Simulation summary

3C-SiC [F-43m], Mg on C's site, neutral, Mg relaxed off the site, like an interstitial beside a vacancy, 1e20 defects/cm³, 300 K, relaxation-time approximation | r2SCAN + T-matrix and Boltzmann transport (remark: this method missed its lab check; may not be converged in the phonon mesh) | phonon frequency (below which 50% of the heat is carried) 1.9 THz | phonon mean free path (below which 50% of the heat is carried) 4100 nm